Simulation summary

[PET-OMAD-S (machine-learned potential)] Sc₄CNSe₂ (P2/m), neutral V_Sc (next to 2 C and 1 N), 32-atom supercell, elemental reference states: formation energy = 4.35 eV
[hybrid DFT (HSE06)] Ti₂TaFe (P4/mmm), neutral Cᵢ, 32-atom supercell, elemental reference states (remark: doubtful: it includes the strain energy of another functional's geometry): formation energy = -2.17 eV
[MS-PBEl] Ti₅Nb₃C₄ (Cm), neutral Bᵢ, 24-atom supercell, elemental reference states (remark: doubtful: it includes the strain energy of another functional's geometry): formation energy = -1.01 eV
[PET-OMat-S (machine-learned potential)] Y2H2BrI3 (P3m1), neutral I vacancy (site 1 of 3), 32-atom cell, from the pure elements (remark: doubtful: it includes the strain energy of another functional's geometry): formation energy = 2.71 eV
[r2SCAN+SOC] CaLaInSn (F4̄3m), neutral Snᵢ, 32-atom supercell, elemental reference states (remark: doubtful): formation energy = 0.99 eV
[SevenNet-l3i5 (machine-learned potential)] Li2TlAlSe4 (I-4), neutral Li vacancy (site 2 of 2), 32-atom cell, from the pure elements: formation energy = 2.56 eV
[OFR2] Ir2Zn2Ga (P4/mbm), neutral Zn vacancy, 30-atom cell, from the pure elements (remark: doubtful: it includes the strain energy of another functional's geometry): formation energy = 1.56 eV
[DFT (r2SCAN)] In₄Al₄As₅Sb₃ (Cm), neutral V_Sb (next to 1 Al and 3 In), 32-atom supercell, elemental reference states: formation energy = 2.30 eV
[N12] La₃Te₂S (P3̄m1), neutral V_La (next to 6 Te), 24-atom supercell, elemental reference states (remark: doubtful: it includes the strain energy of another functional's geometry): formation energy = 1.64 eV
[N12] KAlC2O6 (R-3), neutral O interstitial, 40-atom cell, from the pure elements: formation energy = 2.29 eV
[MACE-MPA-0 (machine-learned potential)] Ba2CaAu3Sn4 (P-4m2), neutral Ca-on-Ba antisite, 30-atom cell, from the pure elements: formation energy = 0.54 eV
[DFT (r2SCAN)] Y₄Sc₃InN₈ (R3m), neutral V_N (site 1 of 8), 48-atom supercell, elemental reference states (remark: doubtful): formation energy = 2.47 eV